Crystal  Symmetry  System  Functional  Electron band mass [m0]
Si$_2$GeN$_4$  P2$_1$/m  -1.2% (100) biaxial strain  GFN1-xTB (tight binding)  1.26